dissociation step *CCHCHCHC → *CHCHCHC + *C on the Si-terminated (110) facet of Mo₃Si / optB88-vdW//rev-vdW-DF2 (remark: the same calculation in rev-vdW-DF2 missed its lab check; the barrier may be too low, as DFT didn't follow the whole path) / activation energy (Ea) relative to the adsorbed reactant state 1.54 eV